Simulation summary

| Crystal | Case | Functional | Remark | Result |
|---|---|---|---|---|
| a-SiCN:H (21 at.% H, Si46N32C26H28) | one Cl2 molecule, lowest-energy solute site in one amorphous cell, centred 1.98 Å from the nearest atom of the solute-free host, minimum solute–host separation r(Cl–H) = 2.28 Å | rev-vdW-DF2 on r2SCAN+rVV10 geometries | not checked against measurements; the glass is a bond-switching model; for the intact gas, which may also react with the glass | gas insertion energy E_ins (w.r.t. the free gas, negative for binding) -0.53 eV |
| gaseous CrO2F2 in the saturated vapor over solid CrO2F2 | structure: layered, space group: P21/c, formula units per primitive cell: 4 | r2SCAN+rVV10//rev-vdW-DF2 | the same calculation in rev-vdW-DF2 missed its lab check on differences between like compounds; melting and decomposition are ignored; the volume may be wrong, to judge by measurements; the crystal's bond lengths may be wrong, to judge by measurements | amount fraction at the temperature at which the equilibrium vapour pressure is 1 Torr 1 |